Formula	Space group	Method	Result
LaIr3B2	P6/mmm	r2SCAN	single-crystal elastic constant C11 452 GPa; single-crystal elastic constant C12 119 GPa; single-crystal elastic constant C13 207 GPa; single-crystal elastic constant C33 276 GPa; single-crystal elastic constant C44 127 GPa
MnCo3	Pm-3m	r2SCAN	minimum Mn–Co interatomic distance 2.55 Å
Nb4ZnC3	P63/mmc	r2SCAN	DOS at the Fermi level 0.16 per eV per atom
Rb3Sc3ZrSe8	R-3m	r²SCAN+rVV10 shifted to the HSE06 gap	n∞ 2.48; optical permittivity ε_opt 6.13; refractive index at a wavelength of 589 nm 2.84; birefringence Δn at long wavelengths 0.247; birefringence value (Δn) at λ = 589 nm 0.516; direct-transition absorption onset at α = 1 × 10⁴ cm⁻¹ 2.06 eV